First-principles data

According to PBEsol, sigma-9 (114)[1-10] symmetric tilt grain boundary in bcc W containing S (solute coverage of one atom per 0.85 nm²) (remark: the same calculation in r2SCAN missed its lab check) has a segregation energy from a substitutional site in bulk W (negative if bound) (most stable site) of -3.29 eV.